First-principles data

At the r2SCAN meta-GGA level, Ta<sub>3</sub>Ir deposited on a-Al<sub>2</sub>O<sub>3</sub> (remark: a learned potential made the glass; this method failed a lab check: effective work function on HfO₂) shows an effective work function of 3.86 eV.

At the r2SCAN+rVV10 level, the interface between Re(0001) and Y<sub>2</sub>SiO<sub>5</sub>(001) (remark: this method failed a lab check: a work of adhesion's change between two substrates) shows a work of separation of 1.26 J/m², a work of adhesion (at most twice the metal's surface energy) of 1.26 J/m² and a contact angle of 127 degrees.

According to r2SCAN+rVV10, In3BrF2 [Pn-3m] has a volume of 33 Å³ per atom.

According to r2SCAN+rVV10, ScSi(010) (Cmcm) on a MnPt(110) (P4/mmm) substrate has a work of separation of 3.01 J/m², a shortest distance across of 2.70 Å and a contact potential of -1.92 eV.

According to r2SCAN+rVV10, Ag(110) (Fm-3m) on a ZnAl<sub>2</sub>O<sub>4</sub>(110) (Fd-3m) substrate (remark: this method failed a lab check: work of separation) has a work of separation of 0.935 J/m².

According to r2SCAN+rVV10, the ZrSeS/PtSSe vdW heterojunction has a binding energy of 14.2 meV/Å², a spacing of 3.38 Å and an interface dipole of 0.0574 eV.

According to HSE06+SOC, GaAs/Ge on Ge(110) has a hole barrier from the first layer into the second of -0.582 eV, a calculated first layer's gap of 1.31 eV and a calculated second layer's gap of 0.716 eV. In the lab, the interface of Ge with GaAs shows a valence band offset of 0.56 eV (in size, (110) face).

At the r2SCAN with HSE06 band edges level, Lu on BeTe(110) (remark: this method failed a lab check: a barrier's change between two contacts on one III–V crystal; this method failed a lab check: a barrier's change between two nitrides or other such compounds on Si or Ge) shows an electron barrier of 0.913 eV and a hole barrier of 1.50 eV.

At the HSE06+SOC level, the junction between GaAs<sub>0.75</sub>Sb<sub>0.25</sub> and AlAs, (001) orientation, at the in-plane lattice constant of AlAs<sub>0.875</sub>Sb<sub>0.125</sub> shows an electron barrier from the first layer into the second of 0.149 eV, a hole barrier from the first layer into the second of 0.862 eV, a calculated first layer's gap of 0.887 eV and a calculated second layer's gap of 1.90 eV.

According to r2SCAN+rVV10 with HSE06 band edges, a Cu<sub>2</sub>ZnSnSe<sub>4</sub>(100) (I-4)/PbTiO<sub>3</sub>(100) (P4mm) stack has a valence offset (film less substrate) of 0.184 eV and a conduction offset (film less substrate) of -1.91 eV.

According to r2SCAN+rVV10, ZnSe(110) (F-43m) on a ZnGeAs<sub>2</sub>(110) (I-42d) substrate has a work of separation of 1.27 J/m², a shortest distance across of 2.39 Å and an interface dipole of -0.0167 eV.

According to HSE06+SOC, the junction between Ge<sub>0.9375</sub>Sn<sub>0.0625</sub> and GaAs<sub>0.5</sub>Sb<sub>0.5</sub>, (110) orientation, at the in-plane lattice constant of In<sub>0.325</sub>Ga<sub>0.675</sub>As (remark: this method failed a lab check: barrier for electrons) has an electron barrier from the first layer into the second of 0.474 eV.